Calculated properties

According to HSE06 on r2SCAN geometries, an O atom (bonded to 1 In and 2 Zn; 2.97 Å from the defect) at an O vacancy holding two H (charge +2; as one H on metal and a hydroxyl; the missing O was bonded to 2 In and 1 Ga; nearest metals Ga at 1.8 Å, In at 2.1 Å, In at 3.0 Å, Ga at 3.7 Å and Ga at 3.7 Å) in a-InGaZnO4 (remark: such values missed their lab check; a learned potential made the glass) has a ¹⁷O quadrupole coupling C_Q (eQV_zz/h) of 4.68 MHz.
According to HSE06 on r2SCAN geometries, an O atom (bonded to 1 In and 3 Zn; 3.64 Å from the defect) at interstitial H (charge +1; as a hydroxyl; nearest metals Zn at 2.6 Å, Zn at 2.6 Å, In at 2.6 Å, Zn at 2.8 Å and Zn at 2.8 Å) in non-crystalline In–Ga–Zn oxide with [In]:[Ga]:[Zn] = 5:1:6 (remark: such values missed their lab check; a learned potential made the glass; includes a lasting rearrangement of the glass) has a ¹⁷O quadrupole coupling C_Q (eQV_zz/h) of -2.48 MHz.